First-principles data

Q: What does HSE06 give for zinc-blende CdTe [F-43m] (-0.5% uniaxial strain along [111])?
A: The calculated direct band gap is 1.514 eV.
Experiment gives unstrained CdTe (zincblende, F-43m) a band gap of 1.49 eV (298 K, direct).

Q: What does LDA give for CrNiAuPd [Pmmm]?
A: The density of electronic states g(E) within roughly 0.4 eV on either side of the Fermi level is 1.020 states/eV per atom, the near-E_F spin polarization is 76.09 % and the maximum local spin moment is 3.088 μB.

Task: estimate the GAM result for BaSrScSbO6 [Cm].
Answer: calculated band gap E_g 3.41 eV

Task: estimate the r2SCAN result for Mg3NSb [Pm-3m].
Answer: Poisson's ratio (Voigt–Reuss–Hill average) 0.188, v_L (polycrystal) 6.500 km s⁻¹, polycrystalline shear wave velocity 4.031 km s⁻¹ and elastic Debye temperature θ_D 521.4 K

Q: What does PET-OMat-S (machine-learned potential) give for Ni₂AgAl₃ [P4/mmm]?
A: The single-crystal elastic constant C44 is 68.95 GPa, the Poisson's ratio (Voigt–Reuss–Hill average) is 0.324, the v_L (polycrystal) is 5.650 km s⁻¹, the polycrystalline shear wave velocity is 2.886 km s⁻¹ and the elastic Debye temperature θ_D is 404.4 K.

Q: What does optB88-vdW give for NbMo5 [Cmmm]?
A: The density of electronic states g(E) within roughly 0.2 eV on either side of the Fermi level is 0.557 states/eV per atom.

Q: What does SevenNet-0 (machine-learned potential) give for WCo₂ [Fd-3m]?
A: The E_form is -0.10 eV/atom.

Task: estimate the r2SCAN result for ZnBAlS4 [I-4].
Answer: volumetric mass density 2.931 g/cm³, average nearest-neighbor distance ⟨d_NN⟩ 2.039 Å, a 5.350 Å, c-axis lattice parameter 9.161 Å and mean distance d_avg of the 4 nearest atoms from the B site 1.935 Å

Q: What does r2SCAN+D3(BJ) give for K₂CdGeS₄ [C2] (remark: without LO-TO splitting)?
A: The highest Γ-point phonon frequency is 390 cm^-1.

Q: What does PET-OMAD-S (machine-learned potential) give for Sr2Mg4Bi3Sb [Amm2]?
A: The VRH shear modulus G is 8.84 GPa, the Hill-averaged Young's modulus is 24.41 GPa, the highest zone-center phonon frequency of the computed cell is 281.7 cm^-1, the mixing enthalpy with respect to I4/mmm SrMg₂Bi₂ and I4/mmm SrMg₂Sb₂ is 1.601 meV per atom, the Poisson's ratio (Voigt–Reuss–Hill average) is 0.381 and the v_L (polycrystal) is 2.840 km s⁻¹.

Q: What does r2SCAN give for In₈N₅P₃ [P3m1]?
A: The volumetric mass density is 5.922 g/cm³, the average nearest-neighbor distance ⟨d_NN⟩ is 2.265 Å, the a is 3.769 Å, the c-axis lattice parameter is 24.65 Å and the d_avg (In site to first-shell neighbours) is 2.296 Å.

Task: estimate the PBEsol+SOC result for FeCoNi₂ [P4/mmm].
Answer: density of electronic states g(E) within roughly 0.4 eV on either side of the Fermi level 0.854 states/eV per atom, maximum local spin moment 2.693 μB and highest atom-resolved orbital moment m_L in absolute value 0.073 μB